First-principles data

Ag2BaPd [R-3m, No. 166], (11-20) slab, 4.6 Å slab / PBEsol / N(E) within ~0.2 eV of EF 0.485 states/eV per atom
NiP2Si [P3m1, No. 156] / r2SCAN+SOC / N(E) within ~0.4 eV of EF 0.357 states/eV per atom
InNbTa [I4mm, No. 107] / HSE06 / calculated E_gap 0.00 eV
GeInLa3 [Fmmm, No. 69] / PBEsol / formation energy per atom -0.60 eV per atom
Rb2SSe2 [Cmc21, No. 36] / PBEsol / formation energy per atom -0.78 eV per atom
In4GaBAs6 [P1], Ge substituting for B, 1 in 4 / SOGGA (remark: doubtful: it includes the strain energy of another functional's geometry) / energy of substitution -1.65 eV
scheelite-type CaMoO4, (001) slab, 5.7 Å slab / WC / ionization potential 7.32 eV
Fe7Ni [P4/mmm, No. 123], Mn at the Fe position (site 2 of 3), substitution level 1/28 / r2SCAN / N(E) within ~0.4 eV of EF 0.848 states/eV per atom / spin polarization ratio near the Fermi energy -60.68 % / net spin magnetisation per cell 76.47 μB / largest local magnetic moment (spin contribution) 2.979 μB
Ag2SnY2 [P4/mbm, No. 127], (100) slab, 15.2 Å slab / r2SCAN / electron work function 3.13 eV
O4TiW [P21, No. 4], (001) slab, 15.2 Å slab / HISS+SOC / E_vac − E_CBM 5.66 eV
InSSbSe2, 2D sheet / r2SCAN+D3(BJ) (remark: doubtful) / E_vac − E_CBM 4.44 eV
GeNi2O4 [Fd-3m, No. 227], Se at the Ni position, 12.5% Se doping / HSE06 / calculated largest spacing between adjacent energy levels near the Fermi level 2.111 eV / calculated HOMO-LUMO energy gap ΔEHL 2.111 eV / net spin magnetisation per cell 14 μB / largest local magnetic moment (spin contribution) 1.754 μB
FeCo4Pt5 [Pmmm], (110) surface, 8.6 Å film / r2SCAN / electron work function 4.99 eV
CNTaTi [R3m, No. 160], neutral vacancy on the C sublattice, supercell size: 28 atoms, reference: pure elements / PBEsol / ΔEf 1.22 eV
Cd2GeSe4 [I-4, No. 82], P at the Se position, substitution level 1/20 / LDA / net spin magnetisation per cell 1 μB / largest local magnetic moment (spin contribution) 0.746 μB
C3Nb3Zr [R3m, No. 160], (11-20) slab, 6.3 Å slab / r2SCAN / N(E) within ~0.2 eV of EF 0.708 states/eV per atom